Simulation summary

formula, space group, case, functional, computed band gap [eV]
C7H8O2Te, No. 2, "ε_[010] = +0.75%, uniaxial", r2SCAN+D3(BJ), 2.22